Simulation summary

green phase BaDy₂CuO₅ | r2SCAN | average phonon frequency of the Ba atoms 100 cm^-1 | average phonon frequency of the Dy atoms 147 cm^-1 | average phonon frequency of the Cu atoms 217 cm^-1 | average phonon frequency of the O atoms 380 cm^-1
SrCa3IrO6 (C2) | r2SCAN | first moment of the normalized phonon density of states 297 cm^-1 | Debye temp. (from avg. phonon frequency) 571 K | largest gap in the vibrational density of states (VDOS) 0 cm^-1 | E_ZPE 55.3 meV atom⁻¹ | mass-specific isochoric heat capacity at 298 K 0.457 J g⁻¹ K⁻¹
yttrium tin selenide Y₂SnSe₄ (C2/m) | r2SCAN+rVV10 | average phonon frequency of the Y atoms 139 cm^-1 | average phonon frequency of the Sn atoms 75 cm^-1 | average phonon frequency of the Se atoms 127 cm^-1
3R-MoSe2 (R3m) | r2SCAN+rVV10 | average phonon frequency of the Mo atoms 233 cm^-1 | average phonon frequency of the Se atoms 190 cm^-1
barium tin sulfide Ba₃Sn₂S₇ (P2₁/c) | r2SCAN+rVV10 | average phonon frequency of the Ba atoms 80 cm^-1 | average phonon frequency of the Sn atoms 148 cm^-1 | average phonon frequency of the S atoms 212 cm^-1
platinum titanium oxide PtTiO₄ (I4₁md) | r2SCAN | average phonon frequency of the Pt atoms 198 cm^-1 | average phonon frequency of the Ti atoms 272 cm^-1 | average phonon frequency of the O atoms 481 cm^-1
neodymium gallium oxide Nd₃GaO₆ (Cmc2₁) | r2SCAN | average phonon frequency of the Nd atoms 145 cm^-1 | average phonon frequency of the Ga atoms 247 cm^-1 | average phonon frequency of the O atoms 403 cm^-1
ordered Hf₀.₅Zr₀.₅S₂ (C2/m) | r2SCAN+rVV10 | average phonon frequency of the Hf atoms 109 cm^-1 | average phonon frequency of the Zr atoms 155 cm^-1 | average phonon frequency of the S atoms 257 cm^-1
intermetallic La₃Sn₇ (Cmmm) | r2SCAN | average phonon frequency of the La atoms 102 cm^-1 | average phonon frequency of the Sn atoms 88 cm^-1
MoO2-type TcO₂ | r2SCAN | average phonon frequency of the Tc atoms 252 cm^-1 | average phonon frequency of the O atoms 483 cm^-1
manganese zirconium oxide MnZrO₃ (R3c) | r2SCAN+U | average phonon frequency of the Mn atoms 186 cm^-1 | average phonon frequency of the Zr atoms 220 cm^-1 | average phonon frequency of the O atoms 404 cm^-1
Ba3LaScS6 (R-3c) | r2SCAN+rVV10 | average phonon frequency of the Ba atoms 88 cm^-1 | average phonon frequency of the La atoms 119 cm^-1 | average phonon frequency of the Sc atoms 218 cm^-1 | average phonon frequency of the S atoms 207 cm^-1